- amorphous Ta–Hf–La–O (19.6 at.% Ta, 8 at.% Hf, 3.1 at.% La and 69.4 at.% O): r2SCAN with HSE06's shift (remark: a learned potential made the glass) calculated band gap energy by the Tauc method 4.86 eV, n at 633 nm 2.095
- amorphous Al–La–O (30 at.% Al, 10 at.% La and 60 at.% O): DFT-r2SCAN (remark: a learned potential made the glass) static dielectric constant 13.7